When a (0001)-oriented surface of Bi3 La5 in P63/mcm is calculated with r²SCAN, the ΔE_ads of undissociated CH4 at the r²SCAN level is -0.16 eV.